DFT results

formula  system  method  remark  molecular adsorption energy (negative if bound) [eV]
amorphous SiO2 with 4.1 OH per nm²  tetrakis(ethylmethylamido)hafnium adsorbed, 1.45 nm² cell  HSE06-D3(BJ)//r2SCAN+rVV10  not checked against measurements; one patch of a glass that a learned potential made; the slab has a lower form  -1.48